{"compound": "film of Zn on CdSe(000-1)", "method": "r2SCAN with HSE06 band edges", "remark": "this method failed a lab check: a barrier's change between two contacts on one III–V crystal; this method failed a lab check: a barrier's change between two nitrides or other such compounds on Si or Ge", "n-type Schottky barrier [eV]": 0.05, "p-type Schottky barrier [eV]": 1.37}
{"compound": "film of YPt3 on diamond(111)", "method": "r2SCAN with HSE06 band edges", "remark": "this method failed its lab check", "n-type Schottky barrier [eV]": 4.16, "p-type Schottky barrier [eV]": 1.14}
{"compound": "Si→As substitution at the CoSi2(110)/Si(110) junction interface", "system": "1.59×10¹⁴ per cm²", "method": "r²SCAN", "remark": "an idealized interface; this method failed its lab check", "n-type Schottky barrier Φ_Bn [eV]": 0.18, "SBH for holes [eV]": 0.60}
{"compound": "Zn(0001) on a HfO2(110) (polar orthorhombic hafnia type) substrate", "method": "r2SCAN+rVV10 with HSE06 band edges", "n-type Schottky barrier [eV]": 2.65}
{"compound": "AuIn2 on H-terminated diamond(111)", "method": "r2SCAN with HSE06 band edges", "remark": "this method failed its lab check", "n-type Schottky barrier [eV]": 4.78, "p-type Schottky barrier [eV]": 0.52}
{"compound": "film of CoSi on CdTe(110)", "method": "r2SCAN with HSE06 band edges", "remark": "this method failed a lab check: a barrier's change between two contacts on one III–V crystal; this method failed a lab check: a barrier's change between two nitrides or other such compounds on Si or Ge", "n-type Schottky barrier [eV]": 0.03, "p-type Schottky barrier [eV]": 1.21}
{"compound": "film of WGe2 on InP(100)", "method": "r2SCAN with HSE06 band edges", "remark": "this method failed a lab check: a barrier's change between two contacts on one III–V crystal; this method failed a lab check: a barrier's change between two nitrides or other such compounds on Si or Ge", "n-type Schottky barrier [eV]": 0.39, "p-type Schottky barrier [eV]": 0.94}
{"compound": "cubic PtSn2(111) on rhombohedral MgTiO3(0001)", "method": "r2SCAN+rVV10 with HSE06 band edges", "remark": "this method failed a lab check: a barrier's change between two metals on one substrate", "n-type Schottky barrier [eV]": 1.36, "p-type Schottky barrier [eV]": 3.91}
{"compound": "film of V on AlN(10-10)", "method": "r2SCAN with HSE06 band edges", "remark": "this method failed its lab check", "n-type Schottky barrier [eV]": 2.34, "p-type Schottky barrier [eV]": 3.27}
{"compound": "Pt(001) on a wolframite-structured MgWO4(−111) substrate", "method": "r2SCAN+rVV10 with HSE06 band edges", "n-type Schottky barrier [eV]": 1.58}
{"compound": "film of LuSi on Si(111), with interfacial Ga", "method": "r2SCAN with HSE06 band edges", "remark": "this method failed its lab check", "n-type Schottky barrier [eV]": 0.56, "p-type Schottky barrier [eV]": 0.55}
{"compound": "Pd(001) on a rock salt-structured SrO(001) substrate", "method": "r2SCAN+rVV10 with HSE06 band edges", "n-type Schottky barrier [eV]": 2.66}
{"compound": "film of CoAl on AlN(0001)", "method": "r2SCAN with HSE06 band edges", "remark": "this method failed its lab check", "n-type Schottky barrier [eV]": 2.43, "p-type Schottky barrier [eV]": 3.18}
{"compound": "film of La on CdS(0001)", "method": "r2SCAN with HSE06 band edges", "remark": "this method failed a lab check: a barrier's change between two contacts on one III–V crystal; this method failed a lab check: a barrier's change between two nitrides or other such compounds on Si or Ge", "n-type Schottky barrier [eV]": -0.33, "p-type Schottky barrier [eV]": 2.50}
{"compound": "Y-for-Ti substitution at the C49-TiSi2(131)//Si(111) interface", "system": "1.3×10¹⁴ per cm²", "method": "HSE", "remark": "an idealized interface; the same calculation in r2SCAN failed its lab check", "n-type Schottky barrier Φ_Bn [eV]": 0.77, "SBH for holes [eV]": 0.38}
{"compound": "film of ScSi on Si(110), with interfacial Ir", "method": "r2SCAN with HSE06 band edges", "remark": "this method failed its lab check", "n-type Schottky barrier [eV]": 0.49, "p-type Schottky barrier [eV]": 0.63}
{"compound": "GaN covered by a-Zn0.6Ho0.4O1.2", "method": "r2SCAN with hybrid band edges", "remark": "a learned potential made the glass; this method failed a lab check: barrier for electrons; 4f levels left out", "conduction-band offset (Zn0.6Ho0.4O1.2 minus GaN) [eV]": 0.154}
{"compound": "rutile-type IrO2(110) on tetragonal InGaSb2(001) [zincblende (100)]", "method": "r2SCAN+rVV10 with HSE06 band edges", "remark": "this method failed a lab check: a barrier's change between two metals on one substrate", "n-type Schottky barrier [eV]": 0.33, "p-type Schottky barrier [eV]": -0.22}
{"compound": "orthorhombic MoGe2(001) on B3 AlSb(110)", "method": "r2SCAN+rVV10 with HSE06 band edges", "remark": "this method failed a lab check: a barrier's change between two metals on one substrate", "n-type Schottky barrier [eV]": 0.83, "p-type Schottky barrier [eV]": 0.72}
{"compound": "Cu3Au(111) on Nb2O5(111) (B-type pentoxide structure)", "method": "r2SCAN+rVV10 with HSE06 band edges", "n-type Schottky barrier [eV]": 0.55}
{"compound": "film of RuSb on diamond(111)", "method": "r2SCAN with HSE06 band edges", "remark": "this method failed its lab check", "n-type Schottky barrier [eV]": 4.23, "p-type Schottky barrier [eV]": 1.06}
{"compound": "film of Y on InGaP2(001)", "method": "r2SCAN with HSE06 band edges", "remark": "this method failed a lab check: a barrier's change between two contacts on one III–V crystal; this method failed a lab check: a barrier's change between two nitrides or other such compounds on Si or Ge", "n-type Schottky barrier [eV]": 0.15, "p-type Schottky barrier [eV]": 1.58}
{"compound": "film of Ni4B3 on Si(110)", "method": "r2SCAN with HSE06 band edges", "remark": "this method failed its lab check", "n-type Schottky barrier [eV]": 0.54, "p-type Schottky barrier [eV]": 0.57}
{"compound": "orthorhombic Ru4Si3(001) on rhombohedral B6As(01-12)", "method": "r2SCAN+rVV10 with HSE06 band edges", "remark": "this method failed a lab check: a barrier's change between two metals on one substrate", "n-type Schottky barrier [eV]": 1.36, "p-type Schottky barrier [eV]": 2.03}
{"compound": "body-centered cubic Na(110) on hexagonal MoS2(0001)", "method": "r2SCAN+rVV10 with HSE06 band edges", "remark": "this method failed a lab check: a barrier's change between two metals on one substrate", "n-type Schottky barrier [eV]": 0.43, "p-type Schottky barrier [eV]": 1.02}
{"compound": "single-layer WSe2 covered by a-Si0.6Al0.4O1.8", "method": "r2SCAN with hybrid band edges", "remark": "a learned potential made the glass; this method failed its lab check", "conduction-band offset (Si0.6Al0.4O1.8 minus WSe2) [eV]": 1.745, "valence-band offset (WSe2 minus Si0.6Al0.4O1.8) [eV]": 5.201}
{"compound": "film of TaIr on AlAs(001)", "method": "r2SCAN with HSE06 band edges", "remark": "this method failed its lab check", "n-type Schottky barrier [eV]": 0.64, "p-type Schottky barrier [eV]": 1.35}
{"compound": "film of Yb3Si5 on diamond(110)", "method": "r2SCAN with HSE06 band edges", "remark": "this method failed its lab check", "n-type Schottky barrier [eV]": 4.20, "p-type Schottky barrier [eV]": 1.10}
{"compound": "ScGa on GaSb(110)", "method": "r2SCAN with HSE06 band edges", "remark": "this method failed its lab check", "n-type Schottky barrier [eV]": 0.28, "p-type Schottky barrier [eV]": 0.26}
{"compound": "film of Eu on Si(100)", "method": "r2SCAN with HSE06 band edges", "n-type Schottky barrier [eV]": 0.14, "p-type Schottky barrier [eV]": 0.98}
{"compound": "film of VIr on diamond(111)", "method": "r2SCAN with HSE06 band edges", "remark": "this method failed its lab check", "n-type Schottky barrier [eV]": 3.91, "p-type Schottky barrier [eV]": 1.39}
{"compound": "film of Zn on GaP(100)", "method": "r2SCAN with HSE06 band edges", "remark": "this method failed a lab check: a barrier's change between two contacts on one III–V crystal; this method failed a lab check: a barrier's change between two nitrides or other such compounds on Si or Ge", "n-type Schottky barrier [eV]": 1.32, "p-type Schottky barrier [eV]": 0.92}